Formula	Symmetry	Case	Method	Remark	Result	experimental value
Cs2SnCl2At2	I4/mmm	-	WC	doubtful: it includes the strain energy of another functional's geometry	formation energy per atom -1.39 eV per atom	-
Nb2NiCo3	R-3m	-	r2SCAN	-	density ρ 9.367 g/cm^3; average nearest-neighbor distance 2.485 Å; lattice parameter a 4.748 Å; c lattice constant 11.48 Å; average Ni-site bond length (6 nearest neighbors) 2.353 Å	-
La4FeCuCo2Ge8	Cm	-4.5% (001) biaxial strain	PBEsol	-	density of electronic states g(E) within roughly 0.4 eV on either side of the Fermi level 0.548 states/eV per atom; strain energy 41.81 meV per atom; mean in-plane stress (negative in compression) -8.371 GPa	-
PbTe	P6_3/mmc	relaxed from the NiAs structure type	PBE0	-	computed E_gap 0.98 eV	PbTe (Fm-3m): band gap 0.3 eV (298 K)
Ca4ZnCu5Ga2	Amm2	-	HISS	-	density of electronic states g(E) within roughly 0.4 eV on either side of the Fermi level 0.315 states/eV per atom	-
Pt3Ni	P4/mmm	uniaxially strained by +0.8% along [001]	WC	-	density of electronic states g(E) within roughly 0.2 eV on either side of the Fermi level 1.515 states/eV per atom; avg. Fermi velocity vF 3.278 10⁵ m/s; electron spin polarization in an energy window around EF -18.42 %; maximum atom-resolved spin moment 0.724 Bohr magnetons	-
Mg4Ta2Pd3Ir3	P4/mmm	-	PET-OMat-S (machine-learned potential)	-	lowest optical phonon frequency at Γ (imaginary shown as negative) 74.74 cm^-1	-
NaCdF3	R3c	+1% uniaxial strain along [11-20]	r2SCAN	-	computed E_gap 4.19 eV	-
C16H28CuN2O2	C2/c	-2.25% biaxial strain in the (100) plane	PBEsol+DMFT	-	largest screened d-shell local moment in the paramagnetic phase 0.813 Bohr magnetons; highest instantaneous on-site magnetic moment of the d electrons 0.924 Bohr magnetons	-
Nb3TeI7	P3m1	uniaxially strained by +1.6% along [11-20], zero transverse strain	r2SCAN+D3(BJ)	-	average nearest-neighbor distance 2.811 Å; shortest Nb nearest-neighbour distance 2.706 Å; maximum first-shell Nb–neighbour separation r_max 3.085 Å	-
NbTaGe	P4/nmm	-	LDA	-	density of electronic states g(E) within roughly 0.2 eV on either side of the Fermi level 0.534 states/eV per atom	-
InGaMgO4	R3m	+0.8% (0001) biaxial strain	revTPSS	-	strain energy 1.004 meV per atom; mean in-plane stress (negative in compression) 2.066 GPa	-